Calculated properties

Calculations on Sn₂Ga₆Cu₃Ca₃Si (#5) with DFT-PBEsol (remark: doubtful: the cell and its end members may not have kept one structure) yield an energy of mixing ΔE_mix (reference states: CaCuGa₂Si and CaCuGa₂Sn, both in space group Imm2) of 4.533 meV per atom.